formula, system, method, remark, result
gaseous TiCp2Cl, name: chlorobis(cyclopentadienyl)titanium, G0W0@ωB97X-D3(BJ)//ωB97X-D3(BJ), not checked against measurements, "E_B of occupied level 7 (numbered from the HOMO, degenerate levels grouped) 10.6 eV; E_B of occupied level 8 (numbered from the HOMO, degenerate levels grouped) 11.1 eV; E_B of occupied level 9 (numbered from the HOMO, degenerate levels grouped) 13.2 eV; E_B of occupied level 10 (numbered from the HOMO, degenerate levels grouped) 13.3 eV; E_B of occupied level 11 (numbered from the HOMO, degenerate levels grouped) 14.0 eV; E_B of occupied level 12 (numbered from the HOMO, degenerate levels grouped) 14.0 eV"
gaseous WO2Me, name: methyldioxotungsten, G0W0@ωB97X-D3(BJ)//ωB97X-D3(BJ), not checked against measurements, "E_B of occupied level 7 (numbered from the HOMO, degenerate levels grouped) 13.7 eV; E_B of occupied level 8 (numbered from the HOMO, degenerate levels grouped) 14.2 eV; E_B of occupied level 9 (numbered from the HOMO, degenerate levels grouped) 15.2 eV; E_B of occupied level 10 (numbered from the HOMO, degenerate levels grouped) 22.9 eV; E_B of occupied level 11 (numbered from the HOMO, degenerate levels grouped) 28.2 eV"
gaseous GeCl2(NH2), name: amidodichlorogermanium, G0W0@ωB97X-D3(BJ)//ωB97X-D3(BJ), not checked against measurements, "E_B of occupied level 7 (numbered from the HOMO, degenerate levels grouped) 13.0 eV; E_B of occupied level 8 (numbered from the HOMO, degenerate levels grouped) 13.3 eV; E_B of occupied level 9 (numbered from the HOMO, degenerate levels grouped) 13.7 eV; E_B of occupied level 10 (numbered from the HOMO, degenerate levels grouped) 14.1 eV; E_B of occupied level 11 (numbered from the HOMO, degenerate levels grouped) 14.5 eV; E_B of occupied level 12 (numbered from the HOMO, degenerate levels grouped) 17.5 eV"
gaseous BrF3, name: bromine trifluoride, G0W0@ωB97X-D3(BJ)//ωB97X-D3(BJ), -, "E_B of occupied level 7 (numbered from the HOMO, degenerate levels grouped) 18.2 eV; E_B of occupied level 8 (numbered from the HOMO, degenerate levels grouped) 19.2 eV"